Simulation summary

crystal & system & method & remark & result \\
\hline
aqueous complexation reaction [Fe(H$_{2}$O)$_{6}$]³⁺ + NO$_{3}$⁻ = [Fe(NO$_{3}$)(H$_{2}$O)$_{5}$]²⁺ + H$_{2}$O & ligand, in any protonation state: nitrate & ωB97M-V/SMD//B3LYP-D4 with no outer waters & this method missed its lab check; the method's mean absolute error on like measurements is 8.1 log units & log K for binding at 25 °C 4.6; Δ$_{r}$G⦵(25 °C) -26.5 kJ/mol \\
reaction of [Ga(H$_{2}$O)$_{6}$]³⁺ with CH$_{4}$N$_{2}$S in water to yield [Ga(CH$_{4}$N$_{2}$S)(H$_{2}$O)$_{5}$]³⁺ and H$_{2}$O & ligand, in any protonation state: thiourea & ωB97M-V/SMD//B3LYP-D4 with 12 explicit outer waters & this method missed its lab check; the method's mean absolute error on like measurements is 1.8 log units; a structure keeps a stray imaginary mode & log K for binding at 25 °C -2.4; Δ$_{r}$G⦵(25 °C) 13.6 kJ/mol \\
reaction of [Ru(NH$_{3}$)$_{4}$(H$_{2}$O)$_{2}$]³⁺ with NH$_{3}$ in water to yield [Ru(NH$_{3}$)$_{5}$(H$_{2}$O)]³⁺ and H$_{2}$O & - & r2SCAN-D4/SMD//B3LYP-D4 with 12 explicit outer waters & the same calculation in ωB97M-V/SMD missed its lab check; the method's mean absolute error on like measurements is 1.9 log units & log K for binding at 25 °C 3.5 \\
aqueous equilibrium [LaF5(H2O)]²⁻ + F⁻ ⇌ [LaF6(H2O)]³⁻ & - & PBE0-D3(BJ)/SMD//B3LYP-D4 with 12 explicit outer waters & the same calculation in ωB97M-V/SMD missed its lab check; the method's mean absolute error on like measurements is 2.2 log units & log K for binding at 25 °C -4.1 \\